- hexagonal La2O3, Sb_La defect, charge -2, on the O site with 4 La at 2.37 to 2.45 Å: r2SCAN (remark: such values missed their lab check) initial-state shift in O 1s core-electron binding energy (ΔCEBE) from its perfect-crystal value, for a single atom 3.7 Å from the defect center -0.34 eV, O 1s core-electron binding energy shift ΔCEBE referenced to defect-free bulk (initial-state model, mean of 2 atoms at a distance of 3.8 Å from the defect centre) -0.45 eV, initial-state shift in O 1s core-electron binding energy (ΔCEBE) from its perfect-crystal value, for a single atom 4.7 Å from the defect center -0.46 eV